Computed values

As monovacancy near the interface of Al₂O₃-capped, Ga-terminated GaAs(001), 1.7 Å into GaAs from interface 1 (cation-terminated top (001) face of GaAs, in contact with Al₂O₃) by HISS (remark: one site in one model; a metastable level in HSE06; includes a wider rearrangement of the stack; the same calculation in HSE06 missed its lab check) => trap energy ET − EV for the +3/+2 transition, with respect to the GaAs valence band 0.50 eV, trap energy ET − EV for the +1/0 transition, with respect to the GaAs valence band 1.14 eV, trap energy ET − EV for the 0/-1 transition, with respect to the GaAs valence band 1.24 eV
an As vacancy near the interface of HfO2 on GaAs(110), 7.1 Å into the GaAs from interface 1, the upper (110) face of GaAs against HfO2, at a site bonded to 4 Ga by TASK (remark: one site in one model; one charge is only metastable; the same calculation in HSE06 missed its lab check) => trap energy ET − EV for the +3/+2 transition, with respect to the GaAs valence band -0.09 eV, trap energy ET − EV for the +3/+1 transition, with respect to the GaAs valence band -0.40 eV, trap energy ET − EV for the +2/+1 transition, with respect to the GaAs valence band -0.71 eV
As vacancy near the pseudomorphic Al₀.₂₅Ga₀.₇₅As/GaAs(001) interface, 0.7 Å deep in GaAs, measured from interface 1, 4-fold coordinated by Ga by HSE06 hybrid DFT (remark: one site in one model; a metastable level; the defect moves or rebonds away from this site; not converged with the cell's size; this method missed its lab check) => trap energy ET − EV for the -1/-2 transition, with respect to the GaAs valence band 1.21 eV, Ec − E(-1/-2), GaAs 0.04 eV, trap energy ET − EV for the -1/-2 transition, with respect to the Al₀.₂₅Ga₀.₇₅As valence band 1.34 eV, Ec − E(-1/-2), Al₀.₂₅Ga₀.₇₅As 0.23 eV, trap energy ET − EV for the -2/-3 transition, with respect to the GaAs valence band 0.73 eV, Ec − E(-2/-3), GaAs 0.52 eV